Computed values

PtCuGa2 (No. 119); HSE; enthalpy of formation -0.4 eV/atom
Ca3Li2Zn2P4 (No. 164); mBEEF (remark: doubtful: it includes the strain energy of another functional's geometry); enthalpy of formation -1.0 eV/atom